Computed values

crystal	space group	theory	largest atomic moment [μB]	magnetisation [T]	size of the spin polarisation at Fermi level [%]	lead of parallel spins over the best other order [meV per magnetic atom]
tetragonal FeCo4Ni4	I4/mmm	r²SCAN	2.97	1.54	73	123